Simulation summary

We ran DFT (r2SCAN) on Mg5RhPd5Bi in P4/nmm and found that its shear modulus is 33 GPa and its Young's modulus is 89 GPa. When Pb2Ac2O7 in Fd-3m is calculated with r²SCAN+rVV10, the shear modulus is 62 GPa and the Young's modulus is 162 GPa.